Relaxed structures from a DFT study of the reaction Sc(Me-amd)3* → Sc(CH3NC(CH3)NCH2)(Me-amd)2* + H* on Al/Sc-terminated Al3Sc(111) precovered with 2.0 Me-amd per nm²

They can include metastable forms and reference structures, such as a clean host or a free molecule. Learned potentials proposed many of the starting structures, and made any amorphous part.

A slab (Al84C16H36N8Sc28), relaxed in rev-vdW-DF2 with the first 56 atoms held:
172
Lattice="15.3199 0 0 -7.66 13.2674 0 0 0 27.5" pbc="T T F"
Sc 0 0 6
Al 7.66 0 6
Al 2.736 0.948 6
Al 10.396 0.948 6
Sc 5.471 1.895 6
Al 13.131 1.895 6
Al 0.547 2.843 6
Al 8.207 2.843 6
Al 3.283 3.791 6
Sc 10.943 3.791 6
Al -1.641 4.738 6
Al 6.019 4.738 6
Sc 1.094 5.686 6
Al 8.754 5.686 6
Al -3.83 6.634 6
Al 3.83 6.634 6
Al -1.094 7.581 6
Sc 6.566 7.581 6
Al 1.641 8.529 6
Al 9.301 8.529 6
Sc -3.283 9.477 6
Al 4.377 9.477 6
Al -0.547 10.424 6
Al 7.113 10.424 6
Al -5.471 11.372 6
Sc 2.189 11.372 6
Al -2.736 12.32 6
Al 4.924 12.32 6
Al 6.019 0.316 8.364
Al 13.678 0.316 8.364
Al 1.094 1.264 8.364
Sc 8.754 1.264 8.364
Al 3.83 2.211 8.364
Al 11.49 2.211 8.364
Sc -1.094 3.159 8.364
Al 6.566 3.159 8.364
Al 1.641 4.107 8.364
Al 9.301 4.107 8.364
Sc 4.377 5.054 8.364
Al 12.037 5.054 8.364
Al -0.547 6.002 8.364
Al 7.113 6.002 8.364
Al 2.189 6.95 8.364
Sc 9.848 6.95 8.364
Al -2.736 7.897 8.364
Al 4.924 7.897 8.364
Sc 0 8.845 8.364
Al 7.66 8.845 8.364
Al -4.924 9.793 8.364
Al 2.736 9.793 8.364
Al -2.189 10.74 8.364
Sc 5.471 10.74 8.364
Al 0.547 11.688 8.364
Al 8.207 11.688 8.364
Sc -4.377 12.636 8.364
Al 3.283 12.636 8.364
Al 4.364 0.654 10.735
Sc 12.042 0.651 10.709
Sc 2.198 2.537 10.739
Al 9.824 2.518 10.744
Al 12.634 3.472 10.742
Sc -2.194 6.302 10.73
Al 5.459 6.301 10.707
Al 8.225 7.247 10.666
Al 6.021 9.201 10.691
Al 1.112 10.1 10.747
Sc -1.117 11.995 10.744
Al -6.016 12.97 10.729
Al -0.557 1.632 10.759
Al 7.1 1.596 10.764
Al 4.931 3.49 10.776
Al -0.007 4.413 10.769
Al 2.781 5.375 10.774
Al 10.377 5.404 10.754
Al 0.533 7.315 10.787
Al -4.36 8.206 10.778
Sc 3.312 8.239 10.791
Al -1.658 9.132 10.77
Sc 8.758 10.11 10.758
Al 3.85 11.079 10.8
Al 6.545 12.001 10.751
Al 1.64 12.974 10.766
Al -3.863 11.102 10.884
Sc 7.649 4.437 11.206
Sc 6.58 7.574 12.913
Al 7.667 0.043 12.998
Sc 15.299 0.024 13.024
Sc 10.975 3.797 12.996
Al 9.276 8.326 12.994
Al -0.467 10.27 12.98
Al 2.707 0.882 13.136
Al 10.432 1.01 13.126
Sc 1.094 5.673 13.06
Al 7.047 10.433 13.11
Sc 5.478 1.907 13.239
Al 3.304 3.827 13.184
Al 3.875 6.608 13.159
Al 11.495 6.597 13.248
Al 1.587 8.472 13.191
Sc -3.315 9.508 13.229
Al -5.542 11.457 13.244
Al 4.953 12.345 13.159
Al -2.794 12.379 13.193
Al 13.16 1.927 13.274
Al 0.549 2.854 13.287
Al -1.62 4.709 13.255
Al -1.109 7.559 13.314
Sc 2.192 11.375 13.256
Al 4.44 9.474 13.446
Al 8.301 2.704 13.617
Al 5.981 4.809 13.68
Al 8.789 5.684 13.708
N -4.902 10.512 14.947
N -2.689 11.25 14.918
H -0.826 12.164 15.187
H 8.375 10.128 15.259
N 5.87 1.828 15.45
N 4.268 9.494 15.408
N 2.645 11.139 15.408
H 3.782 1.671 15.547
N 8.104 2.449 15.549
H 5.621 7.903 15.457
H 1.317 12.761 15.484
N 6.196 5.11 15.639
C -3.7 10.614 15.558
H 4.155 4.648 15.712
N 8.45 5.753 15.667
C -1.476 11.461 15.724
H 10.009 3.281 15.77
H 10.383 6.543 15.802
C 9.325 10.011 15.798
H -0.906 10.529 15.886
H 9.435 8.944 16.043
C 5.202 8.653 16.149
C 3.5 10.365 16.076
C 4.655 1.473 16.187
C 6.992 1.996 16.151
C 1.894 12.125 16.178
C 7.293 5.503 16.301
C 9.292 2.689 16.361
C 4.96 4.936 16.404
H 4.612 0.402 16.458
C 9.578 6.213 16.475
H 9.812 1.758 16.649
H 6.046 9.226 16.578
H -6.064 10.604 16.726
H -1.724 11.912 16.7
H 2.554 12.803 16.75
H 4.639 5.862 16.91
C -3.482 10.023 16.928
H 1.177 11.661 16.882
H 4.708 8.085 16.955
H 4.517 2.07 17.106
H 9.999 5.412 17.11
H 9.313 7.062 17.13
H -4.138 9.163 17.099
H -2.448 9.688 17.057
H 5.043 4.136 17.157
H 9.068 3.261 17.277
C 7.054 1.665 17.627
C 3.618 10.518 17.574
H -3.697 10.772 17.712
C 7.236 5.716 17.799
H 4.041 11.509 17.81
H 6.248 0.987 17.927
H 8.012 1.189 17.876
H 7.163 6.794 18.028
H 4.257 9.762 18.035
H 2.628 10.472 18.05
H 6.975 2.574 18.247
H 6.378 5.223 18.261
H 8.149 5.349 18.286
